## gas-phase dissociative electron attachment e⁻ + GeCl(NMe2) → Ge(NMe2)⁻ + Cl
PBE0-D3(BJ)//ωB97X-D3(BJ) results
remark: not checked against measurements; a ground state's spin is unsure
0 K thermochemical limit for the reaction: 3.80 eV

## a-In–Ga–Zn–O with cation ratio In:Ga:Zn = 2:1:1, O atom (bonded to 2 In and 2 Zn; 3.21 Å from the defect) at interstitial H (charge -1; as H on metal; nearest metals Zn at 1.7 Å, In at 2.0 Å, Ga at 2.7 Å, In at 3.2 Å and In at 3.3 Å)
DFT (r2SCAN) results
remark: not checked against measurements; a learned potential made the glass; usually not the lowest form at this charge; without the cell's charged background, about 0.2 eV higher per unit of positive charge; with the core hole its sign may differ
O 1s BE shift (initial state only) vs. mean O BE of the defect-free film: 0.54 eV
initial-state ΔBE(O 1s) vs. the same atom without the defect: -0.05 eV

## GaN(10$\bar{1}$0) with one NH$_{2}$ adsorbed at each top-layer Ga site and one H at each top-layer N site, N atom (in C6H6N; bonded to H and C, and to Ga of the surface; accepting an H bond from N, donating an H bond to N) of the adsorbed product of the step NH2* + aniline → NHPh* + NH3, at a coverage of 1.01/nm²
PBEsol ΔSCF on r2SCAN+rVV10 geometries results
remark: not checked against measurements; the product may have lower forms
N 1s binding energy minus that of N bonded to 2 H and C in gas-phase aniline: -3.26 eV

## gas-phase dissociative ionization e⁻ + EtCOMe → CH3CH2CO + CH3⁺ + 2 e⁻, parent molecule: 2-butanone
CCSD(T)//ωB97X-D3(BJ) results
0 K thermochemical limit for the reaction: 13.37 eV